Simulation summary

AuCuSn₂ (P3m1), +1% [0001] uniaxial strain
functional: DFT-LDA
remark: doubtful
energy relative to the unstrained cell: 0.967 meV/atom

RuFe3Si4 (R3), +1% biaxial strain in the (0001) plane, other dimensions held
functional: PET-OMat-S (machine-learned potential)
energy relative to the unstrained cell: 3.466 meV/atom
mean in-plane stress, positive in tension: 4.652 GPa

Mg₂SO (P4/mmm), biaxially strained by -1% in the (001) plane
functional: PET-MAD-S 1.6+D3(BJ) (machine-learned potential)
energy relative to the unstrained cell: 2.067 meV/atom
mean in-plane stress, positive in tension: -2.464 GPa

InSb-I, +0.8% [111] uniaxial strain
functional: DFT-LDA
energy relative to the unstrained cell: 0.460 meV/atom
uniaxial stress, positive in tension: 0.559 GPa

InGaAsSb (Pmm2), +1.5% biaxial strain in the (001) plane, other dimensions held
functional: PET-OMAD-S (machine-learned potential)
energy relative to the unstrained cell: 4.208 meV/atom
mean in-plane stress, positive in tension: 1.526 GPa

Mg₄Ag₃Au (Im3̄m), biaxially strained by -0.75% in the (001) plane
functional: EAM (force field)
energy relative to the unstrained cell: -0.145 meV/atom
mean in-plane stress, positive in tension: 0.167 GPa

Na2TaBiO6 (P4/mmm), -1% uniaxial strain along [100]
functional: DFT (PBE)
energy relative to the unstrained cell: 1.463 meV/atom
uniaxial stress, positive in tension: -3.315 GPa

Zr₃CN₂ (P3̄m1), biaxially strained by -1.5% in the (112̄0) plane
functional: PET-OMat-S (machine-learned potential)
energy relative to the unstrained cell: 8.269 meV/atom
mean in-plane stress, positive in tension: -7.220 GPa